Calculated properties

| formula | space group | method | closest Zn–Si contact distance [Å] | NN Zn–Zn separation [Å] | closest Y–Zn contact distance [Å] |
|---|---|---|---|---|---|
| Zn3Y2Si | Pmc2_1, #26 | r²SCAN | 2.48 | 2.50 | 2.93 |